Calculated properties

According to r2SCAN+rVV10, W$_{2}$TlInO$_{2}$Br$_{8}$ [P$\bar{1}$] has a mean separation ⟨d⟩ between indium and its 8 closest neighbors of 3.272 Å.

At the r²SCAN level, Y$_{8}$In$_{3}$GaO$_{2}$ [Pm] shows a mean separation ⟨d⟩ between indium and its 8 closest neighbors of 3.274 Å and a mean separation ⟨d⟩ between gallium and its 8 closest neighbors of 3.147 Å.